compound	space group	case	method	remark	result
Sm3Cu2O6	I4/mmm	-	DFT-r2SCAN	4f moments left out	magnetic moment 0.00 Bohr magnetons per atom
La2Nb3O9	Imma	wavelength: 633, thickness: 10	PBEsol, from the optical spectrum	-	free-carrier plasma frequency ω_p 2.75 eV
Mo2ReSi	P4_2/mmc	-	DFT-PBEsol	-	incompressibility 291 GPa
SrWSiN4	P63	-	DFT-r2SCAN	-	shear elastic modulus 48 GPa; elastic modulus 122 GPa